We ran binary-encounter-Bethe (BEB) theory on Hartree-Fock orbitals with an ωB97M-V threshold on gaseous ZnEt2(NH3) (name: amminediethylzinc) (remark: this method missed its lab check) and found that its maximum of the total ionization cross section σ_ion(E) for electron collisions is 17.7 Å².
We ran binary-encounter-Bethe (BEB) theory on Hartree-Fock orbitals with an ωB97M-V threshold on gaseous IF2 (name: iodine difluoride) (remark: this method missed its lab check) and found that its maximum of the total ionization cross section σ_ion(E) for electron collisions is 5.85 Å².
We ran binary-encounter-Bethe (BEB) theory on Hartree-Fock orbitals with an ωB97M-V threshold on gaseous InCl2(OH2) (name: aquadichloroindium) (remark: this method missed its lab check) and found that its maximum of the total ionization cross section σ_ion(E) for electron collisions is 12.2 Å².
When gaseous CF2Br (name: bromodifluoromethyl radical) is calculated with binary-encounter-Bethe (BEB) theory on Hartree-Fock orbitals with an ωB97M-V threshold (remark: this method missed its lab check), the maximum of the total ionization cross section σ_ion(E) for electron collisions is 6.89 Å².
We ran binary-encounter-Bethe (BEB) theory on Hartree-Fock orbitals with an ωB97M-V threshold on gaseous GaCl2(dmae) (name: dichloro(2-dimethylaminoethoxo)gallium) (remark: this method missed its lab check) and found that its maximum of the total ionization cross section σ_ion(E) for electron collisions is 21.4 Å².
We ran binary-encounter-Bethe (BEB) theory on Hartree-Fock orbitals with an ωB97M-V threshold on gaseous SiH2(NMe2)2 (name: bis(dimethylamino)silane) (remark: this method missed its lab check) and found that its maximum of the total ionization cross section σ_ion(E) for electron collisions is 19.1 Å².
When gaseous RuO2(OH)2 (name: dihydroxodioxoruthenium) is calculated with binary-encounter-Bethe (BEB) theory on G0W0 levels//ωB97X-D3(BJ) (remark: not checked against measurements), the maximum of the total ionization cross section σ_ion(E) for electron collisions is 11.8 Å² and the energy of the electron-impact ionisation cross-section maximum is 95 eV.
We ran binary-encounter-Bethe (BEB) theory on G0W0 levels//ωB97X-D3(BJ) on gaseous BMe2(OPh) (name: dimethyl(phenoxy)borane) (remark: this method missed its lab check) and found that its maximum of the total ionization cross section σ_ion(E) for electron collisions is 23.6 Å².
We ran binary-encounter-Bethe (BEB) theory on Hartree-Fock orbitals with an ωB97M-V threshold on gaseous CHClBr2 (name: dibromochloromethane) (remark: this method missed its lab check) and found that its maximum of the total ionization cross section σ_ion(E) for electron collisions is 12.7 Å².
We ran binary-encounter-Bethe (BEB) theory on G0W0 levels//ωB97X-D3(BJ) on gaseous SiOBr2 (name: dibromooxosilicon) (remark: this method missed its lab check) and found that its maximum of the total ionization cross section σ_ion(E) for electron collisions is 12.1 Å².
When gaseous AsHMe (name: hydrido(methyl)arsenic) is calculated with binary-encounter-Bethe (BEB) theory on Hartree-Fock orbitals with an ωB97M-V threshold (remark: this method missed its lab check), the maximum of the total ionization cross section σ_ion(E) for electron collisions is 7.59 Å².
We ran binary-encounter-Bethe (BEB) theory on Hartree-Fock orbitals with an ωB97M-V threshold on gaseous BiF5 (name: bismuth pentafluoride) (remark: this method missed its lab check) and found that its maximum of the total ionization cross section σ_ion(E) for electron collisions is 7.47 Å².
When gaseous MoOCl(OiPr) (name: chloro(isopropoxo)oxomolybdenum) is calculated with binary-encounter-Bethe (BEB) theory on G0W0 levels//ωB97X-D3(BJ) (remark: not checked against measurements), the maximum of the total ionization cross section σ_ion(E) for electron collisions is 19.9 Å² and the energy of the electron-impact ionisation cross-section maximum is 78 eV.
When gaseous Ti(C5Me5) (name: (pentamethylcyclopentadienyl)titanium) is calculated with binary-encounter-Bethe (BEB) theory on G0W0 levels//ωB97X-D3(BJ) (remark: not checked against measurements; a ground state's spin is unsure), the maximum of the total ionization cross section σ_ion(E) for electron collisions is 32.1 Å² and the energy of the electron-impact ionisation cross-section maximum is 68 eV.
When gaseous SbH(tBu)2 (name: bis(tert-butyl)hydridoantimony) is calculated with binary-encounter-Bethe (BEB) theory on Hartree-Fock orbitals with an ωB97M-V threshold (remark: this method missed its lab check), the maximum of the total ionization cross section σ_ion(E) for electron collisions is 26.2 Å².
When gaseous SiFBr (name: bromofluorosilylene) is calculated with binary-encounter-Bethe (BEB) theory on Hartree-Fock orbitals with an ωB97M-V threshold (remark: this method missed its lab check), the maximum of the total ionization cross section σ_ion(E) for electron collisions is 7.70 Å².
When gaseous Zn(SiH3) (name: (silyl)zinc) is calculated with binary-encounter-Bethe (BEB) theory on Hartree-Fock orbitals with an ωB97M-V threshold (remark: this method missed its lab check), the maximum of the total ionization cross section σ_ion(E) for electron collisions is 8.24 Å².
We ran binary-encounter-Bethe (BEB) theory on G0W0 levels//ωB97X-D3(BJ) on gaseous GeMe(OMe)3 (name: trimethoxy(methyl)germane) (remark: this method missed its lab check) and found that its maximum of the total ionization cross section σ_ion(E) for electron collisions is 20.6 Å².
When gaseous InH3(C2H4) (name: (ethylene)trihydridoindium) is calculated with binary-encounter-Bethe (BEB) theory on G0W0 levels//ωB97X-D3(BJ) (remark: this method missed its lab check), the maximum of the total ionization cross section σ_ion(E) for electron collisions is 11.2 Å².
We ran binary-encounter-Bethe (BEB) theory on Hartree-Fock orbitals with an ωB97M-V threshold on gaseous Ge(NMe2) (name: (dimethylamido)germanium) (remark: this method missed its lab check) and found that its maximum of the total ionization cross section σ_ion(E) for electron collisions is 11.8 Å².
We ran binary-encounter-Bethe (BEB) theory on G0W0 levels//ωB97X-D3(BJ) on gaseous Zn(iPr) (name: isopropylzinc) (remark: this method missed its lab check) and found that its maximum of the total ionization cross section σ_ion(E) for electron collisions is 12.6 Å².
When gaseous SiEt(NMe2) (name: (dimethylamido)(ethyl)silicon) is calculated with binary-encounter-Bethe (BEB) theory on G0W0 levels//ωB97X-D3(BJ) (remark: this method missed its lab check), the maximum of the total ionization cross section σ_ion(E) for electron collisions is 18.6 Å².
We ran binary-encounter-Bethe (BEB) theory on G0W0 levels//ωB97X-D3(BJ) on gaseous TaHCl3 (name: trichlorohydridotantalum) (remark: not checked against measurements) and found that its maximum of the total ionization cross section σ_ion(E) for electron collisions is 15.4 Å² and its energy of the electron-impact ionisation cross-section maximum is 68 eV.
When gaseous F3NO (name: trifluoramine oxide) is calculated with binary-encounter-Bethe (BEB) theory on Hartree-Fock orbitals with an ωB97M-V threshold (remark: this method missed its lab check), the maximum of the total ionization cross section σ_ion(E) for electron collisions is 5.54 Å².